Computed values

Within PBE0-D3(BJ), the gas-phase reaction GaMe2(NEt2) → GaMe(NEt2) + Me is found to have a Ga-C distance to the leaving ligand in the reactant of 1.957 Å, a total Wiberg-Mayer bond order to the leaving ligand of 0.89, a relaxed force constant of the bond that breaks of 234 N/m, a Bader charge on the leaving ligand in the reactant of -0.42 e and an electronic dissociation energy to unrelaxed fragments of 363 kJ/mol.

the gas-phase reaction GaCl3(C2H4) → GaCl3 + C2H4 was studied in PBE0-D3(BJ), where its Ga-C distance to the leaving ligand in the reactant equals 2.570 Å, its total Wiberg-Mayer bond order to the leaving ligand equals 0.31, its Bader charge on the leaving ligand in the reactant equals 0.13 e and its electronic dissociation energy to unrelaxed fragments equals 74 kJ/mol.

Within PBE0-D3(BJ), the gas-phase reaction GaCp → Ga + Cp is found to have a Ga-C distance to the leaving ligand in the reactant of 2.418 Å, a total Wiberg-Mayer bond order to the leaving ligand of 1.29, a Bader charge on the leaving ligand in the reactant of -0.50 e and an electronic dissociation energy to unrelaxed fragments of 381 kJ/mol.